Calculated properties

Task: estimate the DFT-PBEsol result for CoAg2Al in P3m1 (+1.5% uniaxial strain along [11-20], other dimensions held) (remark: doubtful).
Answer: highest spin moment of any atom 1.142 Bohr magnetons

Task: estimate the PBE+U result for Ag6Cr2MnF18 in P-3m1.
Answer: highest spin moment of any atom 3.040 Bohr magnetons